Simulation summary

At the r2SCAN+rVV10 level, a P-3m1 hexagonal La2O3 (0001) film, free-standing, 6 cation layers (1 Sc on La sites per 53 Å² surface cell, in the first cation layer, 2×2 supercell, bare, hkl referred to 3.9 × 3.9 × 6.1 Å) (remark: not checked against measurements; includes a lasting rearrangement of the host; the k-mesh can miss a band edge) shows a vacuum level on the side nearer the dopants minus the valence band edge energy of 4.12 eV, an ionization energy (IE) on the side opposite the dopants of 5.74 eV, a surface electron affinity on the side of the slab closer to the dopants of 1.69 eV, an electron affinity E_ea of the film face away from the dopants of 3.31 eV and a calculated E_gap (counting any surface states) of 2.4 eV.

According to B3LYP-D4/C-PCM, the intermediate in the aqueous cleavage of the In-N bond of In(NH2)2(NH3)-NHIn(NH2)2(NH3) (a cluster model of InN) by H2O2 (keeping its O-O bond) (3 further explicit waters, etchant at 1 mol/L, a path on which the metal first binds the new group; at this point: with the bond whole and a new group other than water on the metal) has a r(In–N_leaving) of 2.243 Å.

According to optB88-vdW//rev-vdW-DF2, the reaction CH3CH2I* → CH3CHI* + H* on Mo(110) precovered with 2.3 acac per nm² (1.75 nm² cell, acac: acetylacetonate) (remark: not checked against measurements; an adsorbed state may be short-lived; the layer has a lower arrangement that the search missed) has an energy of reaction with all species adsorbed separately of 0.25 eV.

At the PBEsol on HSE06 geometries level, Hf on Ga's site in zinc-blende GaP (F-43m) (charge 0, spin 1/2, about D2 symmetry, nucleus: Ga with 4 P at 2.35 to 2.36 Å, 3.9 Å from the atom with the most spin, mean of 4 alike, the higher in isotropic coupling's size of 2 such) shows a Voronoi atomic spin population ρ of 0.011 electrons.

According to DD-r2SCAN, a C_{As}-Ga_{As} pair in GaAs (lowest-energy configuration for each charge state) (remark: the spin is unsure) has a lowest principal elastic dipole moment at charge -1 and E_F = E_v (positive sign: defect expands the lattice) of -15.2 eV, a P_2 (principal elastic dipole components ordered P_1 ≤ P_2 ≤ P_3, positive = expansive), q = -1, E_F = E_VBM of -7.5 eV and a maximum principal elastic dipole, charge -1, E_F − E_VBM = 0 (positive for expansion) of -4.5 eV.

According to RPBE on r2SCAN+rVV10 geometries, a short-circuited Ir(111)/Hf0.5Zr0.5O2(111)/Ir(111) capacitor with the film in the ferroelectric Pca2_1 phase (6 cation planes thick, ordered alloy, fcc Ir strained to fit the film, abrupt single-domain model, polarization counted from cubic fluorite, with 1/2 H added for each outermost cation at its top interface) (remark: not checked against measurements; such voltages were far off in lab checks, mostly with the wrong sign) has a (φ_n^top − φ_n^bottom)/e at zero displacement field of -0.08 V.

According to RPBE, Bi/Zn(0001) (single adatom) (remark: the same calculation in r2SCAN+rVV10 missed its lab check on barriers) has a minimum activation energy for surface diffusion by hopping of 0.106 eV.

According to r2SCAN+rVV10, the band of the umbrella of CH3 bonded to N (3 modes per cell) at the reacting site after the step Si-H* + Hf(NEtMe)4 → Si-Hf(NEtMe)3* + HNEtMe on H-saturated Si0.5Ge0.5(100)-(2×1) with one H per dimerized surface atom (cell covering 1.2 square nanometres) (remark: one random arrangement of the alloy; the product may have lower forms) has a harmonic vibrational frequency of the band's lowest mode of 1433 1/cm and a maximum harmonic wavenumber among the band's modes of 1442 1/cm.

According to optB86b-vdW on r2SCAN geometries, dissolved Sb in NiSi (Pnma) (rich limits set by the pure elements or spontaneous vacancies, ignoring other compounds) (remark: not checked against measurements) has an activation energy for interstitial diffusion at equilibrium under Ni-rich conditions, referenced to the most stable site of 5.78 eV and an activation energy for interstitial diffusion at equilibrium under Si-rich conditions, referenced to the most stable site of 4.80 eV.

At the HSE06 on r2SCAN geometries level, an O atom (bonded to 3 In and 1 Zn; 3.08 Å from the defect) at an O vacancy with one H 3.3 Å away (charge -1; as H on metal; the missing O was bonded to 2 In and 2 Zn; the metals nearest to the vacant site are In at 1.6 Å, Zn at 1.8 Å, Zn at 2.0 Å, Zn at 2.3 Å and Zn at 3.6 Å) in amorphous oxide with a metal composition of In:Ga:Zn = 5:1:6 (remark: such values missed their lab check; a learned potential made the glass; it may ionize in a larger cell; metals trap two of the electrons, and in HSE06 such forms are almost never as stable as charge +1) shows a NQCC C_Q for ¹⁷O of 1.99 MHz.

At the r2SCAN+rVV10 level, the polar Pca2₁ phase of HfO2 with 3.12 cat.% Ca and 3.12 cat.% W (zero stress, one Hf30CaWO64 special quasirandom structure (SQS)) shows a crystal volume per cation-sublattice site of 33.21 Å³ and an avg. polar displacement of anions vs. ideal fluorite lattice sites of 0.284 Å.

At the harmonic transition-state theory on r2SCAN+rVV10//rev-vdW-DF2 level, the reaction RuCp2* → Ru(cyclo[CCHCHCHCH])(Cp)* + H* on Ru(0001) precovered with 3.8 CO per nm² (1.59 nm² of surface per periodic cell) (remark: the same calculation in rev-vdW-DF2 missed its lab check on clean surfaces' barriers; any barrier to entering the layer is left out; may be too fast, as any rise to the separated fragments isn't counted) shows a log10 of the probability of reaction per impinging gas molecule at 300 °C, provided the layer does not block it of 0.0.

According to LDA, the tetragonal (P42/nmc) phase of HfO2 with cation-site Al on 6.25% of cation sites and anion-site H on 3.12% of anion sites (zero stress, one Hf30Al2O62H2 special quasirandom structure (SQS)) (remark: the same calculation in r2SCAN+rVV10 missed its lab check) has an energy relative to the polar o-phase (Pca2_1) of 37.4 meV per formula unit.

According to r2SCAN ΔSCF on r2SCAN+rVV10 geometries, a surface Ta atom (bonded to 10 Ta, and to 2 O of the adsorbate; level with the adsorbate-free surface's top heavy atom) beside intact adsorbed hexafluoroacetylacetone (enol) on bare Ta(110) surface (θ = 0.81 nm⁻²) (remark: its lab check passed, but had no case like this) has a Ta 4f7/2 core-level binding energy (CLBE, Fermi-level reference, aligned to one measured peak) of 22.34 eV, a Ta 4f7/2 binding energy shift relative to the substrate peak of 0.78 eV, a ΔBE_initial(Ta 4f7/2) vs. substrate peak of 0.88 eV and a screening component of the substrate-referenced tantalum 4f7/2 binding-energy shift of -0.10 eV.

At the ωB97M-V//ωB97X-D3(BJ) level, gaseous Ir(iPr-amd)(C2H4) (name: (N,N'-diisopropylacetamidinato)(ethylene)iridium) shows an iridium 5d content of the orbital containing the added electron in the relaxed negative ion of 70 %, an iridium 6s content of the orbital containing the added electron in the relaxed negative ion of 21 %, a carbon 2p content of the orbital containing the added electron in the relaxed negative ion of 7 % and an RMS orbital radius of the additional electron in the relaxed negative ion of 1.5 Å.

At the r2SCAN+rVV10 level, a C atom (bonded to 2 H and C, and to Hf of the surface) of intact adsorbed AlEt3 on fluorinated monoclinic HfO2(-111), with 18.3 F per nm² (coverage 0.76 per nm²) (remark: the surface is metastable, as it has a lower form; partly dissociated, with a bond stretched by over 18%; a bond of the surface opens) shows a d(C–H) of 1.10 Å, a carbon–carbon bond length of 1.52 Å, a carbon–hafnium bond distance to the surface of 2.32 Å and a height h above the top non-H atom of the adsorbate-free slab of 0.1 Å.

According to RPBE on r2SCAN+rVV10 geometries, a short-circuited Co(0001)/wurtzite Al0.75Y0.25N(0001)/Co(0001) capacitor (8-cation-layer film, minority cations ordered in zigzag chains, hcp-Co electrodes strained to the film lattice, monodomain model with sharp interfaces) (remark: the same calculation in r2SCAN+rVV10 missed its lab check; includes any change in the interface's bonding) has an electron barrier change ΔΦ_n upon polarization switching (away from the electrode minus toward it) of -0.25 eV.

According to rev-vdW-DF2, the band of the rock of CH3 bonded to C (mixed with the rock of CH2 bonded to C and N; the 3rd highest in wavenumber of 3 such; one mode per cell) at the reacting site after the step Hf(NEtMe)4 → Hf(NEtMe)3* + NEtMe* on bare β-Si3N4(0001) (1.5 nm² cell) (remark: such values missed their lab check in r2SCAN+rVV10; the product may have lower forms) has a harmonic frequency of 773 1/cm.

According to transition-state theory with Eckart tunneling on CCSD(T)//ωB97X-D3(BJ), gas-phase ligand exchange between Ti(CH3)Cl3 and SiH2I2 to form Ti(CH3)Cl2I and SiH2ClI (remark: not checked against measurements; its basis overbinds saddles with such heavy atoms, so the barrier is probably too low) has a log₁₀[k_∞(100 °C)/(cm³ molec⁻¹ s⁻¹)] of -28.5, a log₁₀[k_∞(200 °C)/(cm³ molec⁻¹ s⁻¹)] of -25.7, a log₁₀[k_∞(300 °C)/(cm³ molec⁻¹ s⁻¹)] of -23.9 and a log₁₀[k_∞(400 °C)/(cm³ molec⁻¹ s⁻¹)] of -22.6.

At the HISS level, a single Si vacancy in the near-interface region of SiO2 on (111)-oriented Si (in Si, 4.7 Å from interface 2, site coordinated by 4 Si, E_F at the Si VBM, chemical potential referenced to Si) (remark: one site in one model; a nearby site is lower; a lower state of another sort isn't counted; includes a wider rearrangement of the stack; its rebonding leaves an atom further out short of a bond; not converged with the cell's size; not checked against measurements) shows a formation energy for a defect charge of +2 of 4.13 eV.

At the LDA on r2SCAN+rVV10 geometries level, an orthorhombic (Pca2_1) ZrO2(001) ferroelectric capacitor with W(110) electrodes at zero bias (8 cation planes, bcc W electrodes strained to the film, abrupt interfaces, single domain, P relative to cubic fluorite, top interface with 1/2 O removed and 1/2 F added per outermost cation, P pointing toward the top interface) (remark: not checked against measurements) shows an out-of-plane electric field in the film (negative when opposite to the polarization) of -0.3 MV/cm.

At the RPBE level, interstitial F at the metastable form of the coincidence interface of tetragonal MoSi2(110) with O-terminated α-quartz SiO2(0001) (area per solute 1.59 nm², supercell with 9:7 surface cells, rotation angle 19°, in-plane strains in SiO2 of 4.4% and 4%) (remark: the same calculation in r2SCAN missed its lab check; an idealized interface, with no sites tried inside the SiO2; the partner has distorted; the clean interface may be only metastable; the conductor would break within itself first; the fracture surfaces are metastable; the bare oxygen-rich face may have a lower form) shows a ΔW_sep per solute atom (Rice-Wang), solute on the MoSi2 fracture surface, negative for embrittlement of -0.45 eV.

At the CCSD(T)//ωB97X-D3(BJ) level, the gas-phase dissociative ionization e⁻ + Sc(NH2)(OEt)2 → Sc(NH2)(OEt) + OEt⁺ (rearranged) + 2 e⁻ (remark: not checked against measurements) shows a thermochemical threshold at 0 K of 11.50 eV.

At the r²SCAN level, substitutional Cu on the Si site at the Si-core vacancy-type Frank partial in SiC (P63mc) (polytype 4H, Burgers vector b = 1/4[0001], line sense ⟨11-20⟩, fault lying in (0001), best core structure located, defects 12.3 Å apart along the core) shows a nearest-neighbor distance of Cu at the dislocation core, charge state -1 of 2.04 Å, a Loewdin partial charge of the copper atom at the dislocation core, for overall defect charge -1 of 0.91 e, a distance of the lowest-energy site from the dislocation core centre, charge state -1 of 2.2 Å and an excess Voronoi volume, in the undecorated dislocation core, of the lowest-energy site for defect charge -1 of 13.7 %.

At the HSE06 on r2SCAN geometries level, a Zn atom (bonded to 4 O; 3.35 Å from the defect) at interstitial H (charge -1; as a hydroxyl; nearest metals Zn at 2.2 Å, Zn at 2.4 Å, Zn at 2.5 Å, Zn at 2.5 Å and Zn at 2.6 Å) in amorphous In-Zn mixed oxide with a molar In-to-Zn ratio of 1:3 (remark: such values missed their lab check; a learned potential made the glass; it may ionize in a larger cell; metals trap two of the electrons, and in HSE06 such forms are almost never as stable as charge +1) shows a ⁶⁷Zn quadrupole coupling constant (C_Q) of 13.9 MHz.

According to HSE06-D3(BJ)//r2SCAN+rVV10, the reaction Al(CH3)3(g) → Al(CH3)2* + CH3* (dissociative adsorption; Al(CH3)2 goes to the P atom and CH3 to the In atom) at two top atoms that face each other across a trough (bare In and bare P) on pristine InP(110) (calculated in a cell of 1.47 square nanometers) (remark: not checked against measurements) has a ΔE_ads of the pre-reaction complex (negative when bound) of -1.57 eV.

At the r²SCAN level, a Si_{Hf}-Ta_{Hf} pair in HfZrO4 (Pc) (polar orthorhombic phase, Hf and Zr in alternate (001) planes, charge +1, atom: O with 1 Si at 1.70 Å, 2 Zr at 2.20 to 2.39 Å and 1 Hf at 2.79 Å, 1.7 Å from the defect) shows a ground-state partial charge on oxygen from Bader analysis of -1.49 e and a change in O Bader charge relative to the perfect crystal of -0.15 e.

According to ωB97M-V/SMD//B3LYP-D4, the intermediate in the aqueous oxidation of the Si-H bond of Si(OSiH3)2(SiH3)-H (a cluster model of silicon's native oxide) by H2O2 with NH3 (3 further explicit waters, etchant at 1 mol/L, its parts already together, multistep oxidation; at this point: adduct) has a Si-H WBO (bond to leaving group) of 0.84, a partial charge on the central Si from IAO population analysis of 1.23 e and an IAO atomic charge on the departing H atom of -0.23 e.

According to r2SCAN molecular dynamics, the recoil ejection of SiCl(OH) from the surface of α-quartz SiO2(0001) with 9.7 geminal silanols per nm², then modified (OH replaced by Cl: 0.7 per nm²) (kick along the outward normal to the group SiCl(OH) as a whole, which has 2 Si-O bonds to the surface and whose Si lies 1.60 Å below the highest atom, 1.44 nm² cell at 0 K, one trajectory after a recoil of 21.83 eV, the departing fragment being the kicked atoms with any ligands that hung on them, less any that have broken away) has a height gained by the departing fragment at t = 91.42 fs of 3.51 Å.

According to r2SCAN+rVV10, the band of the O-H stretch of OH bonded to two Zr (3 modes per cell) at the reacting site before the step O-H* + MoO2Cl2 → O-MoO2Cl* + HCl on hydroxylated monoclinic ZrO2(001) (bridging OH density 7.5 nm⁻²) (cell covering 1.1 square nanometres) (remark: not checked against measurements) has an infrared intensity per cell for polarization perpendicular to the surface of 32 km/mol.

According to r²SCAN, an O atom (bonded to 2 In and 1 Ga; to 3 In and 1 Ga without the defect; 2.79 Å from the defect) at an O vacancy holding two H (charge 0; as two H on metals; the missing O was bonded to 2 In and 2 Ga; nearest metals Ga at 1.8 Å, In at 2.3 Å, Ga at 2.5 Å, In at 2.6 Å and Ga at 3.5 Å) in amorphous In-Ga oxide (In:Ga = 3:1) (remark: such values missed their lab check; a learned potential made the glass) has a NQCC C_Q for ¹⁷O of 4.99 MHz and a η (EFG) of 0.46.

According to r2SCAN+rVV10, a shorted Hf0.5Zr0.5O2-based FeCAP (Pca21 phase, (001) orientation) with CoSi2(001) electrodes terminated by silicon (8 cation planes thick, ordered alloy, fluorite-type CoSi2 strained to fit the film, abrupt single-domain model, polarization counted from cubic fluorite, with 1/2 O removed and 1/2 F added for each outermost cation at its top interface, polarized toward the top interface, at the interface that the polarization points toward) (remark: not checked against measurements; the electrode is strained by up to 5.1%) has an areal density of Zr(film)–Si(electrode) contacts of 15.1 per nm², a closest Zr(film)···Si(electrode) contact of 2.89 Å and an average Zr(film)–Si(electrode) bond length of 2.95 Å.